Simulation summary

| formula | system | method | result |
|---|---|---|---|
| aqueous [Ru(C2H2N3)(H2O)5]⁺ | octahedral, singlet, ligand bound by 1 ring N; ligand, in any protonation state: 1,2,4-triazole | B3LYP-D4/C-PCM with 12 explicit outer waters | average distance between Ru and the coordinating ring N of the ligand 2.035 Å; mean Ru–O(aqua) distance 2.164 Å; number of H-bonds donated by the solute to the outer waters 10; hydrogen-bond number NHB (donor: outer waters, acceptor: solute) 8 |
| [Ru(C3H4N2)(OH)(H2O)4]²⁺ in aqueous solution | octahedral, doublet, ligand bound by 1 ring N, protonated at ring N; ligand, in any protonation state: imidazole | B3LYP-D4/C-PCM with 12 explicit outer waters | average distance between Ru and the coordinating ring N of the ligand 2.043 Å; average Ru–O(hydroxide) bond length 1.967 Å; mean Ru–O(aqua) distance 2.083 Å; number of H-bonds donated by the solute to the outer waters 8; hydrogen-bond number NHB (donor: outer waters, acceptor: solute) 2 |